Crystal, Case, Functional, Remark, Result
bare Rh(111), "band of the antisymmetric deformation of CH3 bonded to N (the lower in wavenumber of 2 such; 2 modes per cell) at the reacting site before the step NMe2* + H* → HNMe2 (earlier: HNMe2 dissociates at a bond to H), 1.0 nm² cell", rev-vdW-DF2, not checked against measurements, IR intensity per cell from the dynamic dipole normal to the surface 0.0 km/mol
Si(111) slab with a single Cl atom adsorbed on every top-layer atom, "band of the Si-Cl stretch of Cl bonded to Si (one mode per cell), 1.2 nm² per periodic cell", DFT (PBEsol), "not checked against measurements; rough, from few k-points", "absolute IR intensity A per cell (E ∥ surface, both directions summed) 0.0 km/mol"
α-cristobalite SiO2(101) surface with 4.9 single silanol groups per nm², "band of the C-C stretch of CH bonded to two C and Mg (mixed with the bend of CH bonded to two C and Mg; the higher in wavenumber of 2 such; 2 modes per cell) at the reacting site after the step O-SiMe3* + MgCp2 → O-Mg(C5H5)* + Si(C5H5)Me3 (earlier: SiMe3(NMe2) binds at O-H and loses NMe2 as HNMe2), 1.6 nm² per periodic cell", DFT (PBEsol), not checked against measurements; the product may have lower forms, IR intensity per cell from the dynamic dipole normal to the surface 0.1 km/mol
OH-terminated amorphous InGaZnO4 (6.9 OH nm⁻²), "band of the rock of SiH2 bonded to two O (mixed with the skeletal bend at SiH2 bonded to two O; one mode per cell) at the reacting site after the step O-SiH2(NEt2)* + H2O → O-SiH2(OH)* + HNEt2 (earlier: SiH2(NEt2)2 binds at O-H and loses NEt2 as HNEt2), 1.2 nm² per periodic cell", DFT (PBEsol), "not checked against measurements; one small patch, and a learned potential made the glass; the product may have lower forms", IR intensity per cell from the dynamic dipole normal to the surface 34 km/mol